Task: estimate the r2SCAN result for CaPd4In2Al (R-3m).
Answer: ρ × λ (worst axis) 18.9 ×10⁻¹⁶ Ω m²

Task: estimate the r2SCAN result for K3ScZr2S6 (C2/m).
Answer: ρ × λ (worst axis) 192 ×10⁻¹⁶ Ω m²

Task: estimate the r2SCAN+rVV10 result for rhombohedral AsLa2S (R-3m).
Answer: ρ × λ (worst axis) 22.8 ×10⁻¹⁶ Ω m²

Task: estimate the r2SCAN result for tetragonal Cu2Sc2Sn (P4/mbm).
Answer: ρ × λ (worst axis) 46.3 ×10⁻¹⁶ Ω m²

Task: estimate the r2SCAN+U+rVV10 result for CuMn3I8 (C2/m).
Answer: ρ × λ (worst axis) 289 ×10⁻¹⁶ Ω m² and transport spin polarization 100 %

Task: estimate the r2SCAN result for tetragonal Dy2MgSi2 (P4/mbm).
Answer: ρ × λ (worst axis) 43.7 ×10⁻¹⁶ Ω m²

Task: estimate the r2SCAN+rVV10 result for BaLaTe4 (C2/m).
Answer: ρ × λ (worst axis) 666 ×10⁻¹⁶ Ω m²

Task: estimate the r2SCAN result for tetragonal Co2FeW (P4/mmm).
Answer: ρ × λ (worst axis) 17.3 ×10⁻¹⁶ Ω m² and transport spin polarization -60 %